| compound | symmetry | case | theory | result |
|---|---|---|---|---|
| Ni7Zn | Fm-3m, #225 | - | PBEsol+DMFT | largest lasting magnetic moment of any d shell in the paramagnetic regime 0.259 μB; max. d-shell μ_inst 1.020 μB |
| TiNbSi4 | C2/m | (001) surface, 14.3 Å film | PBEsol+DMFT | largest lasting magnetic moment of any d shell in the paramagnetic regime 0.177 μB; max. d-shell μ_inst 1.740 μB; quasiparticle mass enhancement 1/Z 1.096 |
| Mn2CoPd8 | C2/m, #12 | - | PBEsol+DMFT | largest lasting magnetic moment of any d shell in the paramagnetic regime 4.028 μB; max. d-shell μ_inst 4.115 μB |
| Fe2Pt | Pnma, #62 | - | PBEsol+DMFT | largest lasting magnetic moment of any d shell in the paramagnetic regime 2.214 μB; max. d-shell μ_inst 2.607 μB |